Crystal  Symmetry  System  Theory  Remark  Highest saddle-point energy relative to the substitutional solute [eV]
Hf  #194  migration of the iron interstitial  DFT-r2SCAN  this method missed its lab check  1.22
Ta  Im-3m  Pd migration by the interstitial mechanism  RPBE on r²SCAN geometries  the same calculation in r2SCAN missed its lab check  4.14